Simulation summary

Formula & Symmetry & Functional & Remark & Result \\
\hline
chalcopyrite CuTlS$_{2}$ & - & r2SCAN+rVV10 & - & magnetization M 0.00 μ_B/atom \\
Cr$_{5}$Na$_{3}$O$_{8}$ & P2/m, no. 10 & r2SCAN+U & the magnetic order is undecided & maximum local moment m$_{max}$ 3.61 μB; magnetisation μ$_{0M}$ 0.35 T; energy change from FM to the most stable non-FM ordering -37 meV per magnetic atom \\